zinc oxide, Zn-site K, charge 0, spin 1/2, about Cs symmetry, nucleus: Zn with 4 O at 1.93 to 2.04 Å, 2.04 Å from the atom with the most spin, mean of 2 alike by DD-PBE0 on HSE06 geometries -> quadrupole coupling eQVzz/h of ⁶⁷Zn 26.0 MHz, net spin on the atom (in its Voronoi cell) 0.001 electrons
LaF₃(0001), reaction La(dmae)3* → La vacancy + La(dmae)3(g) (dmae = 2-dimethylaminoethoxide) at a top La atom (originally bonded to 9 F), A = 1.33 nm² per surface cell by HSE06-D3(BJ)//r²SCAN+rVV10 (remark: not checked against measurements; a state may be metastable; crowded by its periodic images) -> desorption energy of the etch product 6.63 eV
the aqueous cleavage of the W-O bond of WO2(OH)-OWO2OH (a cluster model of WO3) by acid hydrolysis with H3O⁺, 1 further explicit water, etchant at 1 mol/L, hydrolysis by ωB97M-V/C-PCM//B3LYP-D4 (remark: this method missed its lab check; includes the metal's uptake of water; the metal may hold too few waters; with so few waters the separated reactants lie too high, so the etchant seems too reactive; forms with a further bridge, which can be much lower, were left out) -> Gibbs energy of the reactant complex relative to the separated reactants (25 °C) -15.5 kJ/mol, Gibbs energy of the product complex relative to the separated reactants (25 °C) 55.4 kJ/mol
amorphous Ga₂O₃, O atom (bonded to 3 Ga; 2.78 Å from the defect) at interstitial H (charge -1; as a hydroxyl; nearest metals Ga at 2.4 Å, Ga at 2.5 Å, Ga at 2.7 Å, Ga at 2.7 Å and Ga at 2.8 Å) by r²SCAN (remark: not checked against measurements; a learned potential made the glass; metals trap two of the electrons; without the cell's charged background, about 0.2 eV higher per unit of positive charge; with the core hole its sign may differ) -> initial-state O 1s binding-energy shift (relative to its element's mean in the defect-free film) 0.38 eV, initial-state O 1s binding-energy shift (relative to the same atom without the defect) -0.09 eV